Au2U (No. 191) was studied in r²SCAN (remark: not the ground state; doubtful: it relaxed to a cell whose proportions differ from the given one's by over 8%; without LO-TO splitting), where its ω_max(Γ) equals 146 1/cm.